Calculated properties

At the LDA level, tetragonal KAlSiO₄ (space group I-4, no. 82) (remark: doubtful: it includes the strain energy of another functional's geometry) shows a ΔHf of -3.0 eV per atom. When KAlSiO4 (kalsilite, P63) is measured, the formation enthalpy is -2131.4 kJ/mol, or -3.1557 eV/atom (298.15 K).
At the vdW-DF-cx level, monoclinic ICl (space group P2₁/c, no. 14) (remark: doubtful: it includes the strain energy of another functional's geometry) shows a ΔHf of -0.5 eV per atom. When ICl (P21/c) is measured, the formation enthalpy is -8.44 kcal/mol (α, 298 K).